First-principles data

| crystal | symmetry | theory | result |
|---|---|---|---|
| RbLiSi2O5 | P21, #4 | r2SCAN | conduction-band effective mass at 2° from the c axis 0.47 m0; conduction-band effective mass along b 0.49 m0; m_e* (2° from a*) 0.51 m0 |
| K2MgZnP2 | Ibam, #72 | r2SCAN | conduction-band effective mass along a 0.25 m0; m_e*[001] 0.27 m0; conduction-band effective mass along b 2.1 m0 |
| La2AgF8 | C2/m | r2SCAN | conduction-band effective mass along b 5.6 m0; conduction-band effective mass along a 12 m0 |
| RbHI | C2/m, #12 | r2SCAN+rVV10 | m_e* (18° from a*) 0.56 m0; conduction-band effective mass along b 0.73 m0; conduction-band effective mass at 18° from the c axis 1.8 m0 |
| C2H6ClN5 | P212121, #19 | r2SCAN+rVV10 | conduction-band effective mass along a 3.1 m0; conduction-band effective mass along b 9.6 m0 |
| Cd2VO3(PO4) | Cm | r2SCAN | electron effective mass perpendicular to the ab plane 5.3 m0; conduction-band effective mass along b 7.6 m0; conduction-band effective mass along a 8.3 m0 |
| Ca11Si4O18S | I4/mmm, #139 | r2SCAN | electron eff. mass (ab plane) 0.46 m0; m_e*[001] 0.53 m0 |
| RbAgRe2O8 | C2/m | r2SCAN | conduction-band effective mass along b 2.4 m0; electron effective mass at 16° from the a axis 3.7 m0; conduction-band effective mass at 16° from the normal to the (001) plane 6.1 m0 |
| GaCrMoO6 | P42nm, #102 | r2SCAN+U | electron eff. mass (ab plane) 3.2 m0; m_e*[001] 2.2 m0 |
| C12H28B10Si2 | C2/m | r2SCAN+rVV10 | m_e* (3° from a*) 3.4 m0; conduction-band effective mass at 3° from the c axis 4.4 m0; conduction-band effective mass along b 5.0 m0 |
| RbNaZn2Sb2 | P-3m1 | r2SCAN+rVV10 | electron eff. mass (ab plane) 0.063 m0; m_e*[001] 19 m0 |
| AgF3 | Pnma, #62 | r2SCAN | conduction-band effective mass along a 0.86 m0; conduction-band effective mass along b 0.99 m0; m_e*[001] 1.1 m0 |
| Cs4PdGe2O7 | P-1, #2 | r2SCAN | effective mass of electrons at an angle of 7° to [011] 1.6 m0; m_e* (8° from a*) 6.4 m0; effective mass of electrons at an angle of 4° to [01−1] 19 m0 |
| Co2O(PO4) | C2/c, #15 | r2SCAN+U | conduction-band effective mass at 8° from the c axis 2.7 m0; conduction-band effective mass along b 12 m0; m_e* (8° from a*) 17 m0 |
| K2ZrI2Cl4 | I4/mmm, #139 | r2SCAN+rVV10 | electron eff. mass (ab plane) 2.7 m0; m_e*[001] 0.99 m0 |
| KLiPdF5 | C2/c, #15 | r2SCAN | conduction-band effective mass along b 5.9 m0; electron effective mass at 11° from the a axis 7.0 m0 |
| C11H13N3O3 | P-1, #2 | r2SCAN+rVV10 | conduction-band effective mass at 2° from the c axis 29 m0 |
| Ga2AlCrSe6 | C2/c, #15 | r2SCAN | conduction-band effective mass at 11° from the normal to the (001) plane 1.4 m0; electron effective mass at 11° from the a axis 1.9 m0; conduction-band effective mass along b 2.8 m0 |
| Ba3WN4 | Pnma | r2SCAN | conduction-band effective mass along a 1.0 m0; m_e*[001] 1.4 m0; conduction-band effective mass along b 4.1 m0 |
| InOF | Pbcm, #57 | r2SCAN | m_e*[001] 0.26 m0; conduction-band effective mass along b 0.27 m0; conduction-band effective mass along a 0.29 m0 |
| Ag4CdGe2S7 | Cc, #9 | r2SCAN | m_e* (31° from a*) 0.16 m0; conduction-band effective mass at 31° from the c axis 0.20 m0; conduction-band effective mass along b 0.21 m0 |
| AgCuS | Cmcm | r2SCAN | m_e*[001] 0.55 m0; conduction-band effective mass along b 0.56 m0; conduction-band effective mass along a 1.1 m0 |
| FrAuSiS3 | C2/m, #12 | r2SCAN+rVV10 | conduction-band effective mass along b 0.25 m0; m_e*[001] 0.56 m0; m_e* (⊥ bc) 4.9 m0 |
| CaAsO3 | P1, #1 | r2SCAN | effective mass of electrons at an angle of 4° to [011] 0.74 m0; effective mass of electrons at an angle of 14° to [101] 5.3 m0; effective mass of electrons at an angle of 7° to [110] 11 m0 |